Computed values

wurtzite aluminum nitride [P63mc], Co_{Al} defect / the study of a defect (r²SCAN, against HSE06's band edges) / formation energy of the defect with the Fermi level at mid-gap, under growth conditions that favour it 2.26 eV / defect PL peak position 2.49 eV / classical energy barrier to non-radiative capture at the defect 2.62 eV